Formula  Symmetry  Method  Result
YGe3  Cmcm  r²SCAN  current spin polarization (I_maj − I_min)/(I_maj + I_min) 0.0 %; minimum plasma frequency over all directions 2.77 eV; maximum directional plasma frequency ωp,max 6.24 eV; resistivity–MFP product 16.6 10⁻¹⁶ Ω m²; ρλ product along the best axis 12.2 10⁻¹⁶ Ω m²; ρ × λ (worst-case axis) 41.3 10⁻¹⁶ Ω m²
tetragonal AlFeIr2  #123  r²SCAN  current spin polarization (I_maj − I_min)/(I_maj + I_min) 0.0 %; minimum plasma frequency over all directions 0.69 eV; maximum directional plasma frequency ωp,max 2.63 eV; resistivity–MFP product 34.4 10⁻¹⁶ Ω m²; ρ0λ along the optimal transport axis 24.6 10⁻¹⁶ Ω m²; ρ × λ (worst-case axis) 164.8 10⁻¹⁶ Ω m²
tetragonal Bi4Cs3In4  #139  r2SCAN+rVV10  current spin polarization (I_maj − I_min)/(I_maj + I_min) 0.0 %; Fermi velocity (RMS average) 8.82 10⁵ m/s; minimum plasma frequency over all directions 0.49 eV; resistivity–MFP product 36.8 10⁻¹⁶ Ω m²; ρ0λ along the optimal transport axis 24.8 10⁻¹⁶ Ω m²; maximum directional plasma frequency ωp,max 4.33 eV
hexagonal N3SnTi4  #194  r²SCAN  current spin polarization (I_maj − I_min)/(I_maj + I_min) 0.0 %; minimum plasma frequency over all directions 3.40 eV; maximum directional plasma frequency ωp,max 3.95 eV; resistivity–MFP product 13.4 10⁻¹⁶ Ω m²; ρ0λ along the optimal transport axis 12.0 10⁻¹⁶ Ω m²; ρ × λ (worst-case axis) 17.4 10⁻¹⁶ Ω m²
Ti4GaAlN2  P-6m2  r²SCAN  current spin polarization (I_maj − I_min)/(I_maj + I_min) 0.0 %; minimum plasma frequency over all directions 3.22 eV; maximum directional plasma frequency ωp,max 3.95 eV; resistivity–MFP product 15.0 10⁻¹⁶ Ω m²; ρ0λ along the optimal transport axis 14.7 10⁻¹⁶ Ω m²; ρ × λ (worst-case axis) 15.7 10⁻¹⁶ Ω m²
hexagonal As3Ba2W3  #187  r2SCAN+rVV10  current spin polarization (I_maj − I_min)/(I_maj + I_min) 0.0 %; Fermi velocity (RMS average) 4.75 10⁵ m/s; minimum plasma frequency over all directions 1.05 eV; resistivity–MFP product 72.9 10⁻¹⁶ Ω m²; ρ0λ along the optimal transport axis 34.7 10⁻¹⁶ Ω m²; ρ × λ (worst-case axis) 162.4 10⁻¹⁶ Ω m²
ScNi2Si2  I4/mmm  r²SCAN  current spin polarization (I_maj − I_min)/(I_maj + I_min) 0.0 %; minimum plasma frequency over all directions 4.42 eV; maximum directional plasma frequency ωp,max 6.16 eV; resistivity–MFP product 9.2 10⁻¹⁶ Ω m²; ρ0λ along the optimal transport axis 6.6 10⁻¹⁶ Ω m²; ρ × λ (worst-case axis) 11.4 10⁻¹⁶ Ω m²
trigonal In4MoS2  #156  r2SCAN+rVV10  current spin polarization (I_maj − I_min)/(I_maj + I_min) 0.0 %; Fermi velocity (RMS average) 8.87 10⁵ m/s; minimum plasma frequency over all directions 1.83 eV; resistivity–MFP product 16.7 10⁻¹⁶ Ω m²; ρ0λ along the optimal transport axis 12.0 10⁻¹⁶ Ω m²; ρ × λ (worst-case axis) 72.1 10⁻¹⁶ Ω m²